Computed values

| Crystal | Symmetry | Theory | net magnetic moment μ [μ_B/atom] |
|---|---|---|---|
| MgZrAu2Sn2 | I-42d | DFT-PBE | 0.0 |